CuRh3 (R-3m), (11-20) facet, 6.7 Å thick film / r²SCAN / surface energy: 2.4 J/m^2
hexagonal-diamond Ge (P63/mmc), Ni substituting for Ge, 1 in 48 / vdW-DF-cx (remark: doubtful) / total magnetic moment per cell: 0.000 Bohr magnetons
TaMo7N8 (Cm) / r²SCAN-L / DOS within ~0.4 eV of EF: 0.422 states/eV per atom
S6TiZr2 (C2/m), free-standing 2D crystal, 1 layer thick / HSE06+D3 / ionisation energy: 6.8 eV
AuCuGa2O4 (P-6m2), (11-20) facet, 6.0 Å thick film / r²SCAN / surface energy: 1.1 J/m^2
CaK2O4Sn (P2/m), point defect V_K^{0} (site 2 of 2), 32-atom supercell, elemental reference states / r²SCAN+D3(BJ)-ATM / energy of formation: 4.0 eV
C2SiTi (P-4m2), (100) facet, 4.8 Å thick film / MACE-MPA-0 (machine-learned potential) / surface energy: 1.9 J/m^2
In5Sc4Ti (P4/mmm), (110) facet, 6.6 Å thick film / PBEsol / magnetic moment: 0.1 μB per atom
HfO6SnSr2 (I4/m), (100) facet, 8.5 Å thick film / r²SCAN / computed energy band gap: 3.0 eV
BiInRh (F-43m), point defect Fe_Rh, 1 in every 8 substituted / LDA / DOS within ~0.4 eV of EF: 0.543 states/eV per atom / spin polarization near the Fermi level: -15.96 % / total magnetic moment per cell: 1.933 Bohr magnetons / largest on-site spin moment: 2.276 Bohr magnetons
NiZr3 (Cmcm) / HSE06 / DOS within ~0.4 eV of EF: 0.820 states/eV per atom
AsRh2SiSr (I4mm), (100) facet, 4.1 Å thick film / r²SCAN / surface energy: 1.3 J/m^2
Sn7ZnO8 (Amm2), neutral Sn vacancy (site 1 of 5), 32-atom cell, from the pure elements / rVV10 / energy of formation: 2.7 eV
AlLa3S7Ti (P63), point defect Si_Al, 1 in every 4 substituted / r²SCAN / DOS within ~0.4 eV of EF: 0.200 states/eV per atom / spin polarization near the Fermi level: 51.39 % / total magnetic moment per cell: 7 Bohr magnetons / largest on-site spin moment: 1.452 Bohr magnetons
Ca2GeSnTe4 (P2/m), point defect Ga_Sn, 1 in every 4 substituted / MACE-MPA-0 (machine-learned potential) / substitution energy: 0.2 eV
In3N7Sc2Y2 (R3m), point defect Sc_Y^{0} (site 1 of 2), cell size N_atoms = 42 / DD-RSH-CAM / computed largest energy gap near the Fermi level: 2.379 eV / computed highest occupied to lowest unoccupied eigenvalue gap: 2.379 eV